With hybrid DFT (HSE06), we obtain for LiYSiO₄ (P2₁/c) a magnetic moment of 0.00 Bohr magnetons per atom.
With r2SCAN+U, we obtain for CaZnGeO₄ (Pnma) a magnetic moment of 0.00 Bohr magnetons per atom.
With r2SCAN+rVV10, we obtain for Dy₃Cu₆Sn₅ (Immm) (remark: 4f moments left out) a magnetic moment of 0.00 Bohr magnetons per atom.
With DFT (r2SCAN), we obtain for Al₁₅Ge₁₆VO₄₈ (P312) (remark: the magnetic order is undecided) a magnetic moment of 0.03 Bohr magnetons per atom.
With DFT (r2SCAN), we obtain for Y₂TiN (Immm) a magnetic moment of 0.00 Bohr magnetons per atom.
Calculations on SnGeNb2(PO4)6 (R3) with r2SCANh yield a magnetic moment of 0.00 Bohr magnetons per atom.
With DFT (r2SCAN), we obtain for YCu2 (Imma) a magnetic moment of 0.00 Bohr magnetons per atom.
Calculations on CuSn₁₅Te₁₆ (R3m) with r2SCAN+rVV10 yield a magnetic moment of 0.00 Bohr magnetons per atom.
Calculations on YMoN₃ (C2/c) with r2SCAN+rVV10 yield a magnetic moment of 0.00 Bohr magnetons per atom.
With DFT-PBEsol, we obtain for Sc₂CoSi₂ (C2/m) a magnetic moment of 0.00 Bohr magnetons per atom.
With DFT (r2SCAN), we obtain for K₂CuP (Cmcm) a magnetic moment of 0.00 Bohr magnetons per atom.
Calculations on Pd₃Ge₂ (Cmcm) with DFT (r2SCAN) yield a magnetic moment of 0.00 Bohr magnetons per atom.
With vdW-DF-cx, we obtain for HfTa2Te6 (C2/m) a magnetic moment of 0.00 Bohr magnetons per atom.
With DFT (r2SCAN), we obtain for PdPt₃ (I4/mmm) a magnetic moment of 0.37 Bohr magnetons per atom.
Calculations on InNbO₃ (R-3) with hybrid DFT (HSE06) yield a magnetic moment of 0.00 Bohr magnetons per atom.
Calculations on LiNi2Ga (I4/mmm) with DFT (r2SCAN) yield a magnetic moment of 0.00 Bohr magnetons per atom.